Task: estimate the HSE result for K2NiCl4 (space group I4/mmm).
Answer: magnetic moment 0.29 μB per atom

Q: What does GGA-PBEsol give for the MgLa2SnO6(11-20) surface (space group R-3) (8.5 Å film)?
A: The surface energy is 1.11 J/m².

Task: estimate the GGA-PBEsol result for BaSr2RuSb2O6 (space group P3m1).
Answer: density of states within about 0.4 eV of the Fermi level 0.364 states/eV per atom

Task: estimate the HSE result for the (100) surface of Cd5STe4 (space group Imm2) (9.0 Å film).
Answer: ionization energy 5.93 eV

Task: estimate the GGA-PBEsol result for W4Mo3 (space group C2/m).
Answer: elastic Debye temperature 405.9 K

Task: estimate the GGA-PBEsol result for the barite-type TlO4Cl(010) surface (8.6 Å film).
Answer: surface energy 0.12 J/m²

Task: estimate the r²SCAN result for Sb_{Te} in CsRbHgTe (space group F-43m) (1 in 8).
Answer: net spin moment of the cell 1 μB

Task: estimate the MACE-MPA-0 (machine-learned potential) result for Ag_{Mg} (next to 3 Mg, 1 Pd and 3 Rh) in Mg6Rh2Pd (space group P-3m1) (1 in 24).
Answer: substitution energy 0.50 eV

Task: estimate the TM result for InAlS3 (space group Cmc21) (remark: doubtful: it includes the strain energy of another functional's geometry).
Answer: formation energy -0.90 eV per atom

Task: estimate the GGA-PBEsol result for the CoNiCu4(11-20) surface (space group R-3m) (5.7 Å film).
Answer: work function 4.82 eV

Task: estimate the GGA-PBEsol result for Hf_{La} in NaCaLaF6 (space group P3) (1 in 6).
Answer: net spin moment of the cell 0.926 μB and largest spin moment on one atom 0.147 μB

Q: What does HSEsol give for the (11-20) surface of YLuO3 (space group R3c) (5.7 Å film)?
A: The calculated smallest direct gap is 4.896 eV.

Task: estimate the HSE06+D3(BJ) result for a two-dimensional crystal of GaSe (space group C2/m) (2 layers).
Answer: calculated smallest direct gap 2.691 eV
In the lab, bulk GaSe (phase not stated) shows a smallest direct gap of 2.0 eV (single crystal, 298 K, E0 reflection peak at zone centre, same for both polarizations).

Q: What does vdW-DF-C09 give for neutral Y_{Cu} in CaYCu2Ge2 (space group P-3m1) (24-atom cell)?
A: The density of states within about 0.4 eV of the Fermi level is 0.404 states/eV per atom.

Q: What does HSE give for KCdAs (space group P4/nmm)?
A: The volume is 27.8 Å³ per atom.

Task: estimate the HSE result for the Cu2P(111) surface (space group Fm-3m) (9.4 Å film).
Answer: calculated band gap 0.00 eV

Q: What does r²SCAN give for Hg_{Au} in Ag3AuSe2 (space group I4132) (1 in 4)?
A: The lattice constant a is 10.04 Å, the mean distance from the doped site to its 2 nearest neighbours is 2.821 Å and the change in volume per atom is 0.101 %.

Task: estimate the HSE03 result for the Cs2RhF4Cl2(100) surface (space group I4/mmm) (6.9 Å film).
Answer: magnetic moment 0.11 μB per atom

Q: What does r²SCAN give for the Fe(11-20) surface (space group P6/mmm) (7.6 Å film) (remark: doubtful)?
A: The work function is 4.88 eV.
In experiments on Fe (β, Im-3m), the work function is 4.62 eV (flagged relatively uncertain, photoemission).

Task: estimate the SCAN+rVV10 result for the In3Se4(110) surface (space group C2/m) (11.4 Å film).
Answer: density of states within about 0.2 eV of the Fermi level 0.234 states/eV per atom

Task: estimate the BEEF-vdW result for the Zr2TiGa2(100) surface (space group P4/mbm) (10.5 Å film) (remark: doubtful: it includes the strain energy of another functional's geometry).
Answer: surface energy 2.06 J/m²

Task: estimate the HSE result for the ZrTiNbN3(010) surface (space group C2/c) (4.7 Å film).
Answer: calculated band gap 0.00 eV

Task: estimate the vdW-DF-cx result for neutral v_{Pt} in MoPtNi2 (space group I4/mmm) (32-atom cell).
Answer: density of states within about 0.4 eV of the Fermi level 0.913 states/eV per atom

Task: estimate the r2SCAN+rVV10 result for neutral O_{i} in Mg3Y3Rh2Zn (space group P31m) (27-atom cell).
Answer: density of states within about 0.4 eV of the Fermi level 0.569 states/eV per atom

Task: estimate the r²SCAN result for Co_{Ag} (site 2 of 3) in Ag4SiSe4 (space group Cm) (1 in 16).
Answer: calculated gap between filled and empty levels 0.062 eV

Task: estimate the MACE-MPA-0 (machine-learned potential) result for TiRh (space group Cmcm).
Answer: formation energy -0.74 eV per atom
In the lab, TiRh (phase not stated) shows a formation enthalpy of -143 kJ/mol (calorimetry at 1400 K, high-temperature mixing calorimetry).

Task: estimate the DSH result for MgCd5Se2Te4 (space group P3m1).
Answer: calculated widest gap near the Fermi level 1.682 eV and calculated gap between filled and empty levels 1.682 eV

Q: What does r2SCAN+SOC give for the RbAlS2(110) surface (space group Ama2) (5.2 Å film) (remark: doubtful: it includes the strain energy of another functional's geometry)?
A: The surface energy is 0.52 J/m².

Task: estimate the optPBE-vdW result for Te substituting for S in Ta2NbIn2S6 (space group C2) (1 in 18) (remark: doubtful: it includes the strain energy of another functional's geometry).
Answer: substitution energy 1.56 eV

Task: estimate the optB88-vdW result for the Ba3Se2Po(10-10) surface (space group P-3m1) (12.3 Å film).
Answer: ionization energy 3.97 eV

Q: What does GGA-PBEsol give for FeCu2Al4 (space group Fmmm)?
A: The calculated band gap is 0.00 eV.

Q: What does PBEsol+SOC give for the (001) surface of ScMnGe (space group P4/nmm) (6.7 Å film)?
A: The surface energy is 1.02 J/m².